Computed values

LuScPBi [P21/m] (2 + 2 superlattice) was studied in PBEsol, where its mean distance from Lu to its 6 nearest neighbours equals 2.883 Å and its mean distance from Sc to its 6 nearest neighbours equals 2.829 Å.